Task: estimate the GGA-PBEsol result for the (010) surface of MnP-type palladium monogermanide (7.0 Å film).
Answer: mean density of states in a window of roughly ±0.4 eV centred on EF 0.419 states/eV per atom

Task: estimate the GGA-PBEsol result for a Nb-for-Zr substitution (NbZr) in TiZrN2 (P3m1, #156) (1 in 9).
Answer: mean density of states in a window of roughly ±0.4 eV centred on EF 0.315 states/eV per atom

Task: estimate the PBE+D3 result for an Au-for-Ga substitution (AuGa) in PbGaIn2Sr2 (P3m1, #156) (1 in 4).
Answer: mean density of states in a window of roughly ±0.4 eV centred on EF 0.364 states/eV per atom

Task: estimate the LDA result for neutral interstitial B (B_{i}) in NiCoFe (Imm2, #44) (27-atom cell) (remark: doubtful).
Answer: mean density of states in a window of roughly ±0.4 eV centred on EF 1.389 states/eV per atom, spin polarisation in the vicinity of the Fermi level -7.01 % and net μ_spin per cell 33.23 μ_B

Task: estimate the r²SCAN result for a Br-for-Te substitution (BrTe) in Cd3Se2Te (P-3m1, #164) (1 in 4).
Answer: mean density of states in a window of roughly ±0.4 eV centred on EF 0.096 states/eV per atom

Task: estimate the GGA-PBEsol result for a Be-for-Al substitution (BeAl) in AlInAs2 (P-3m1, #164) (1 in 9) (remark: doubtful).
Answer: mean density of states in a window of roughly ±0.4 eV centred on EF 0.406 states/eV per atom

Task: estimate the GGA-PBE result for TiTaO4 (I41md).
Answer: mean density of states in a window of roughly ±0.4 eV centred on EF 0.451 states/eV per atom, spin polarisation in the vicinity of the Fermi level 64.35 % and largest local spin magnetic moment μ_spin 0.534 μ_B

Q: What does GGA-PBE give for Zr5SiSb3 (P63/mcm, #193)?
A: The mean density of states in a window of roughly ±0.4 eV centred on EF is 0.447 states/eV per atom.

Task: estimate the GGA-PBEsol result for P substituting for Si (next to 1 C) in Si4CGe3 (R3m) (1 in 16).
Answer: mean density of states in a window of roughly ±0.4 eV centred on EF 0.129 states/eV per atom

Q: What does PBEsol+D3(BJ) give for a H-for-O substitution (HO) in tetragonal tin(II) oxide (under -0.75% of biaxial strain in the (001) plane, 12.5% H)?
A: The mean density of states in a window of roughly ±0.4 eV centred on EF is 0.170 states/eV per atom.

Q: What does GGA-PBE give for CdAg2Li (Fm-3m, #225)?
A: The mean density of states in a window of roughly ±0.4 eV centred on EF is 0.299 states/eV per atom.

Q: What does revPBE give for Ni4CuAuIn6 (Immm) (remark: doubtful: the average over energy may be far from the value at the Fermi level itself, and can even change the other way)?
A: The mean density of states in a window of roughly ±0.4 eV centred on EF is 0.481 states/eV per atom.